Simulation summary

According to HSE, an O vacancy with added Cl near the interface of monoclinic HfO2(001) on amorphous SiO2 (0.7 Å into the monoclinic HfO2 from interface 1) (remark: one site in one model; the defect moves or rebonds away from this site; this method missed its lab check) has a height of the +1/0 charge-state transition level above the valence band maximum of monoclinic HfO2 of 5.21 eV.